MgNa2Ge5 (I-42d) | r2SCAN | formation energy: -0.1 eV per atom
cesium silver indium bromide (Cs2AgInBr6) (P-3m1) | HSEsol | formation energy: -1.3 eV per atom